Calculated properties

- orthorhombic Hf$_3$Mo$_2$Pd (Cmmm): hybrid DFT (HSE06) density of electronic states g(E) within roughly 0.2 eV on either side of the Fermi level 0.766 states/eV per atom
- rhombohedral BaPb$_3$ (R$\bar{3}$m), (0001) facet, 22.6 Å slab: DFT (PBEsol) surface energy γ 0.45 J m⁻²
- Rh$_8$Pt, film with its surfaces parallel to the (110) planes, ~11 Å thick ({100} of the parent cubic lattice), outermost Rh replaced by Au: optB88-vdW density of electronic states g(E) within roughly 0.2 eV on either side of the Fermi level 1.178 states/eV per atom
- monoclinic Ag$_8$Al$_3$Ga$_3$ (Pm): hybrid DFT (HSE06) mean atomic volume 17.2 Å^3/atom
- rutile SnO2 (P42/mnm), Pd substituting for Sn, 1 in 8: DD-r²SCANH theoretical largest gap near E$_F$ 3.782 eV, theoretical energy of the lowest unoccupied state relative to the highest occupied state 3.782 eV; vs measured: undoped SnO2 (rutile, P42/mnm): band gap = 3.54 eV (298 K, direct)
- tetragonal Ba$_2$SrCaO$_4$ (P4/mmm): DFT (r2SCAN) shear modulus (VRH average) 47.40 GPa, E$_{Hill}$ 120.1 GPa, VRH Poisson's ratio 0.266, aggregate compressional wave velocity V$_P$ 5.370 km/s, v$_t$ (polycrystal) 3.030 km/s, Θ$_D$ (elastic) 377.8 K
- tetragonal BaCu$_2$GaS$_4$ (I$\bar{4}$2m), (100) facet, 6.3 Å slab: hybrid DFT (HSE06) (remark: doubtful: it includes the strain energy of another functional's geometry) surface energy γ 0.28 J m⁻²
- tetragonal Ca$_4$Ir (I4$_1$/amd), Ir-site Ru (Ru$_{Ir}$), substituted fraction x = 1/6: MACE-MPA-0 (machine-learned potential) energy of substitution 1.54 eV
- Mg5RhAg (P4/mmm), neutral Ag interstitial, 28-atom cell, from the pure elements: hybrid DFT (HSE06) (remark: doubtful: it includes the strain energy of another functional's geometry) formation enthalpy -0.70 eV
- ZnP2 (Pna21): DFT (r2SCAN) average electron effective mass 0.48 m0
- monoclinic Fe$_3$Pt$_5$Co$_2$ (P2/m): DFT (PBEsol) density of electronic states g(E) within roughly 0.4 eV on either side of the Fermi level 0.937 states/eV per atom, spin polarisation of the electronic states near the Fermi level -45.69 %, maximum local spin moment 2.937 μB
- rhombohedral InAl$_3$P$_4$ (R3m), neutral vacant P site (Va$_{P}$) (site 2 of 4), supercell size: 32 atoms: r²SCAN+D3(BJ)-ATM (remark: doubtful: the moment doesn't fit the electron count, so bands are partly filled on this k-mesh) theoretical largest gap near E$_F$ 0.217 eV, theoretical energy of the lowest unoccupied state relative to the highest occupied state 0.000 eV
- BaPb3SeS3 (I4/mmm): DFT (r2SCAN) average electron effective mass 0.19 m0
- rhombohedral SnGe$_3$ (R3m), neutral Ge-on-Sn antisite defect (Ge$_{Sn}$) (site 1 of 2), supercell size: 32 atoms: r²SCAN+SOC density of electronic states g(E) within roughly 0.4 eV on either side of the Fermi level 0.055 states/eV per atom
- monoclinic Sc$_5$ZrN$_6$ (C2/m), (010) facet, 9.5 Å slab: hybrid DFT (HSE06) theoretical energy gap 0.00 eV
- monoclinic Sc$_4$AuSe$_3$ (P2/c): PET-MAD-S 1.6 (machine-learned potential) heat of formation -1.54 eV per atom
- rhombohedral Ag$_3$Al (R$\bar{3}$m), (11$\bar{2}$0) facet, 5.8 Å slab: DFT (r2SCAN) surface energy γ 1.02 J m⁻²
- monoclinic CoCr$_2$Se$_4$ (C2/m): r²SCAN+rVV10 density of electronic states g(E) within roughly 0.2 eV on either side of the Fermi level 0.381 states/eV per atom, spin polarisation of the electronic states near the Fermi level 46.08 %, maximum local spin moment 3.073 μB
- tetragonal Hf$_5$CN$_4$ (I4/mmm), neutral vacant Hf site (Va$_{Hf}$) (next to 4 C and 2 N), 50-atom simulation cell, with respect to the elemental phases: DFT (PBEsol) formation enthalpy 5.51 eV
- La3NiIr2Zn3 (P-62m): DFT (r2SCAN) mean atomic volume 20.5 Å^3/atom
- monoclinic Si$_2$CGe (Cm), neutral Ge-on-Si antisite defect (Ge$_{Si}$) (site 8 of 8), 48-atom simulation cell, with respect to the elemental phases: DFT (LDA) (remark: doubtful: it includes the strain energy of another functional's geometry) formation enthalpy 0.30 eV
- rhombohedral InAlTe$_3$ (R3m), two-dimensional crystal, 1L: HSE06+D3(BJ) theoretical energy gap 0.00 eV
- trigonal Y$_3$Pt$_2$AgIn$_3$ (P31m): r²SCAN-L density of electronic states g(E) within roughly 0.4 eV on either side of the Fermi level 0.498 states/eV per atom
- tetragonal Ti$_4$O$_5$ (I4/m), O-site H (H$_{O}$) (4-fold site), substituted fraction x = 1/20: DFT (PBEsol) density of electronic states g(E) within roughly 0.4 eV on either side of the Fermi level 0.496 states/eV per atom
- NaCaClBr2 (Cmcm), (100) surface, 4.1 Å film: r²SCAN+D3(BJ) E$_{vac}$ − E$_{VBM}$ 7.13 eV
- orthorhombic CoPd$_5$ (Cmmm), (100) facet, 3.8 Å slab: PET-OMat-S (machine-learned potential) surface energy γ 1.53 J m⁻²
- Sc2Ru4GaAl (P4/mmm), Sn substituting for Ga, 1 in 4: hybrid DFT (HSE06) energy of substitution -0.28 eV
- PtPd3Ga4 (R3), Au substituting for Pd, 1 in 12: DFT (r2SCAN) lattice constant a 6.973 Å, unit-cell edge length c 8.481 Å, average bond length at the dopant site (13 nearest neighbors) 2.847 Å, volume change per atom 0.758 %
- GaAl3P3As (P3m1), (11-20) surface, 3.9 Å film: HISS E$_{vac}$ − E$_{CBM}$ 3.48 eV
- PdAg2 (Pnma): HSE12s density of electronic states g(E) within roughly 0.4 eV on either side of the Fermi level 0.246 states/eV per atom
- tetragonal Sc$_4$PdGa$_3$ (P4/mmm), (110) facet, 9.4 Å slab: PET-OMat-S (machine-learned potential) surface energy γ 1.13 J m⁻²
- monoclinic Ni$_2$P$_2$O$_7$ (C2/m), (110) facet, 5.0 Å slab: vdW-DF-cx (remark: not the ground state) theoretical energy gap 0.30 eV